First-principles data

HSE06 (partly with r2SCAN force constants) + T-matrix and Boltzmann transport run on zincblende Ge0.5Si0.5 (space group No. 216), H_i center, modeled as ordered, q = +1 defects at 1E20/cm³, no phonon scattering by electrons or holes (remark: the same calculation in r2SCAN missed its lab check on dopants that give free carriers; the real, disordered material conducts heat much less well; rough, as an atom is too loosely held to be harmonic) finished: reduction in lattice thermal conductivity at room temperature = 35 %, defect-induced thermal resistivity at room temperature = 4.1 m K/kW
HSE06 (partly with r2SCAN force constants) + T-matrix and Boltzmann transport run on rutile GeO2 (space group P42/mnm), Al on Ge's site, charge -1, no free-carrier scattering, 1e20 defects/cm³, averaged over directions (remark: the same calculation in r2SCAN missed its lab check on dopants that give free carriers; the defect's scattering is probably a little low) finished: reduction in lattice thermal conductivity at room temperature = 6.8 %, defect-induced thermal resistivity at room temperature = 1.4 m K/kW